{"compound": "AlN", "space_group": "Pa3̄, no. 205", "method": "MEAM (force field)", "energy relative to the wurtzite structure [meV/atom]": 434.8}
{"compound": "Co₂Si₆V", "space_group": "P3̄m1, no. 164", "method": "PBE", "density of states within about 0.2 eV of the Fermi level [states/eV per atom]": 0.391}
{"compound": "AgF₆PdRb₂", "space_group": "I4/mmm, no. 139", "system": "[001] axis strained by -3%, remaining dimensions unchanged", "method": "r²SCAN", "density of states within about 0.2 eV of the Fermi level [states/eV per atom]": 0.327, "energy relative to the unstrained cell [meV/atom]": 3.351, "uniaxial stress, positive in tension [GPa]": -2.353}
{"compound": "Cs2SnGeCl6", "space_group": "P4/mmm", "method": "PET-MAD-S 1.6 (machine-learned potential)", "bulk modulus [GPa]": 26}
{"compound": "CuAl2Se4", "space_group": "Fd-3m", "method": "PBEsol", "bulk modulus [GPa]": 78}
{"compound": "ordered In₀.₅Ga₀.₅N", "space_group": "R3m, no. 160", "system": "+0.5% strain applied along the [0001] axis", "method": "PBEsol", "volume [Å³ per atom]": 13.4}
{"compound": "ordered Ga₀.₇₅Al₀.₂₅N", "space_group": "P3m1, no. 156", "system": "under biaxial strain of +1% in the (0001) plane", "method": "GFN1-xTB (tight binding)", "energy relative to the unstrained cell [meV/atom]": 1.675, "mean in-plane stress, positive in tension [GPa]": 2.045}
{"compound": "ReSe₂Te₂W", "space_group": "P6̄m2, no. 187", "method": "PBE", "calculated band gap [eV]": 0.00}
{"compound": "MoNiP₂", "space_group": "P6₃/mmc, no. 194", "system": "+1.2% strain applied along the [0001] axis", "method": "PBE", "density of states within about 0.2 eV of the Fermi level [states/eV per atom]": 0.312, "energy relative to the unstrained cell [meV/atom]": 1.601, "uniaxial stress, positive in tension [GPa]": 2.900}
{"compound": "Se₂W", "system": "2D sheet", "method": "PBEsol", "ionization energy [eV]": 5.14}
{"compound": "BGaP₂", "space_group": "P3m1, no. 156", "system": "-2% strain applied along the [0001] axis", "method": "revPBE", "energy relative to the unstrained cell [meV/atom]": 5.841, "uniaxial stress, positive in tension [GPa]": -5.648}
{"compound": "N₆NbTa₅", "space_group": "Cm, no. 8", "system": "5 GPa", "method": "SCAN", "density of states within about 0.4 eV of the Fermi level [states/eV per atom]": 0.102}